First-principles data

compound & space group & system & method & remark & orientationally averaged specific residual resistivity (dilute limit) [μΩ cm per at.%] & specific residual resistivity along the a axis (dilute limit) [μΩ cm per at.%] & specific residual resistivity along the c axis (dilute limit) [μΩ cm per at.%] \\
\hline
Al3Ir intermetallic & P6_3/mmc, No. 194 & Al-site vacancy (V_Al), the 4f Al site & r²SCAN + defect scattering theory & not checked against measurements; the lattice has imaginary phonons in one or more functionals; may not be converged with the cell's size; a host atom left its site as it relaxed & 52.2 & 47.8 & 61.1 \\